First-principles data

Task: estimate the PBEsol result for the K-Ba-Au compound KBaAu2 (space group Fm-3m) (wavelength: 633, thickness: 10).
Answer: a* (CIE 1976 L*a*b*) -5, CIELAB yellow-blue coordinate b* -20, chroma C* 21, α_sol (flat surface) 55 %, daylight transmittance at a film thickness of 10 nm 68 % and photon-energy span of the hyperbolic band 0.00 eV

Task: estimate the r²SCAN result for Hf4N4O (space group I4/m) (wavelength: 633, thickness: 10).
Answer: a* (CIE 1976 L*a*b*) -3, CIELAB yellow-blue coordinate b* 50, chroma C* 50, α_sol (flat surface) 48 %, daylight transmittance at a film thickness of 10 nm 62 % and photon-energy span of the hyperbolic band 0.05 eV

Task: estimate the PBEsol result for the barium hafnium sulfide BaHf3S6 (space group C2/m) (wavelength: 633, thickness: 10).
Answer: a* (CIE 1976 L*a*b*) -11, CIELAB yellow-blue coordinate b* -12, chroma C* 17, α_sol (flat surface) 63 %, daylight transmittance at a film thickness of 10 nm 71 % and photon-energy span of the hyperbolic band 1.08 eV

Q: What does PBEsol give for the barium rhodium oxide Ba2RhO4 (space group I4/mmm) (wavelength: 633, thickness: 200)?
A: The a* (CIE 1976 L*a*b*) is 6, the CIELAB yellow-blue coordinate b* is 0.00, the chroma C* is 6, the α_sol (flat surface) is 70 %, the daylight transmittance at a film thickness of 200 nm is 3 % and the photon-energy span of the hyperbolic band is 0.86 eV.

Task: estimate the PBE result for the Zr-Au-Zn compound ZrAu2Zn (space group Fm-3m) (wavelength: 633, thickness: 10).
Answer: a* (CIE 1976 L*a*b*) 0.00, CIELAB yellow-blue coordinate b* 4, chroma C* 4, α_sol (flat surface) 43 %, visible light transmittance of a 10 nm thick film 27 % and photon-energy span of the hyperbolic band 0.00 eV

Task: estimate the PBEsol result for the lithium iridium oxide LiIrO3 (space group R3c) (wavelength: 633, thickness: 200).
Answer: a* (CIE 1976 L*a*b*) -6, CIELAB yellow-blue coordinate b* -26, chroma C* 26, α_sol (flat surface) 49 %, daylight transmittance at a film thickness of 200 nm 10 % and photon-energy span of the hyperbolic band 0.00 eV

Q: What does PBEsol give for the potassium niobium oxide KNb3O7 (space group I-4m2) (wavelength: 633, thickness: 200)?
A: The a* (CIE 1976 L*a*b*) is 32, the CIELAB yellow-blue coordinate b* is -8, the chroma C* is 33, the α_sol (flat surface) is 54 %, the daylight transmittance at a film thickness of 200 nm is 25 % and the photon-energy span of the hyperbolic band is 0.82 eV.

Task: estimate the PBEsol result for MgPtSn (space group F-43m) (wavelength: 633, thickness: 10).
Answer: a* (CIE 1976 L*a*b*) -2, CIELAB yellow-blue coordinate b* 52, chroma C* 52, α_sol (flat surface) 26 %, daylight transmittance at a film thickness of 10 nm 64 % and photon-energy span of the hyperbolic band 0.00 eV

Q: What does PBEsol give for the lithium copper silicide Li2CuSi (space group F-43m) (wavelength: 532, thickness: 10)?
A: The a* (CIE 1976 L*a*b*) is 46, the CIELAB yellow-blue coordinate b* is 33, the chroma C* is 57, the α_sol (flat surface) is 28 %, the daylight transmittance at a film thickness of 10 nm is 88 % and the photon-energy span of the hyperbolic band is 0.00 eV.

Task: estimate the PBEsol result for the magnesium nitride MgN6 (space group P63/m) (wavelength: 800, thickness: 10).
Answer: a* (CIE 1976 L*a*b*) 2, CIELAB yellow-blue coordinate b* -15, chroma C* 15, α_sol (flat surface) 46 %, daylight transmittance at a film thickness of 10 nm 69 % and photon-energy span of the hyperbolic band 0.00 eV

Task: estimate the r²SCAN result for the barium cadmium arsenide BaCd4As3 (space group R-3m) (wavelength: 1550, thickness: 10).
Answer: a* (CIE 1976 L*a*b*) 2, CIELAB yellow-blue coordinate b* -10, chroma C* 10, α_sol (flat surface) 60 %, daylight transmittance at a film thickness of 10 nm 39 % and photon-energy span of the hyperbolic band 0.26 eV

Q: What does PBEsol give for CaAu2 (space group I4/mmm) (wavelength: 633, thickness: 10)?
A: The a* (CIE 1976 L*a*b*) is -8, the CIELAB yellow-blue coordinate b* is 21, the chroma C* is 22, the α_sol (flat surface) is 41 %, the daylight transmittance at a film thickness of 10 nm is 27 % and the photon-energy span of the hyperbolic band is 0.00 eV.

Task: estimate the r2SCAN+rVV10 result for the sodium palladium bismuth antimonide Na8PdBi7Sb2 (space group Pmma) (wavelength: 633, thickness: 10).
Answer: a* (CIE 1976 L*a*b*) -2, CIELAB yellow-blue coordinate b* 0.00, chroma C* 2, α_sol (flat surface) 34 %, daylight transmittance at a film thickness of 10 nm 50 % and photon-energy span of the hyperbolic band 1.53 eV

Task: estimate the r²SCAN result for the Cs-Rb compound CsRb2 (space group P63/mmc) (wavelength: 633, thickness: 10).
Answer: a* (CIE 1976 L*a*b*) 0.00, CIELAB yellow-blue coordinate b* 10, chroma C* 10, α_sol (flat surface) 26 %, daylight transmittance at a film thickness of 10 nm 92 % and photon-energy span of the hyperbolic band 0.00 eV

Q: What does PBEsol give for MgPdSn (space group F-43m) (wavelength: 633, thickness: 10)?
A: The a* (CIE 1976 L*a*b*) is 1, the CIELAB yellow-blue coordinate b* is 57, the chroma C* is 57, the α_sol (flat surface) is 23 %, the daylight transmittance at a film thickness of 10 nm is 72 % and the photon-energy span of the hyperbolic band is 0.00 eV.